First-principles data

Q: What does PBEsol+SOC give for MnGe2 (P4/mmm) (ferromagnetic (001) planes stacked antiferromagnetically)?
A: The total magnetic moment per atom is 0.00 Bohr magnetons per atom.

Task: estimate the DFT (r2SCAN) result for Cd3Zn3S2Se4 (Pm) (+0.8% biaxial strain in the (001) plane).
Answer: maximum distance from Cd to its first-shell neighbors 2.661 Å and lattice strain perpendicular to the (001) planes -0.599 %

Q: What does DFT-PBEsol give for As2SeO6 (Ccce)?
A: The CBM effective mass is 0.59 m_e.

Q: What does DFT (r2SCAN) give for CsRbBr2I4 (R-3m)?
A: The CBM effective mass is 0.89 m_e.

Task: estimate the DFT-PBEsol result for MoMn2Al5 (I4/mmm).
Answer: ρ 5.139 g cm⁻³, average nearest-neighbor distance 2.584 Å, cell parameter a 3.802 Å, c lattice constant 15.23 Å and mean distance d_avg of the 12 nearest atoms from the Mo site 2.784 Å

Q: What does DFT (r2SCAN) give for Sn7Si (Cm)?
A: The heat of formation is 0.08 eV/atom.

Task: estimate the hybrid DFT (HSE06) result for Sr4MgZn3Ge4 (C2/m).
Answer: calculated band gap 0.00 eV

Q: What does PET-OMat-S (machine-learned potential) give for ZrTiCo2 (P42/mmc)?
A: The VRH shear modulus G is 45.60 GPa, the Young's modulus (Voigt–Reuss–Hill average) is 122.4 GPa, the maximum zone-centre phonon frequency ω_max of the modelled cell is 266.4 cm⁻¹, the ΔE vs. Fm-3m order is 1.796 meV per atom, the VRH Poisson's ratio is 0.342 and the longitudinal wave speed cL in a polycrystal is 5.124 km s⁻¹.